DFT results

bulk non-polar orthorhombic (Pbcn) HfO2 by LDA on r²SCAN+rVV10 geometries (remark: not checked against measurements) → energy with respect to the bulk monoclinic (P21/c) phase 184.9 meV per cation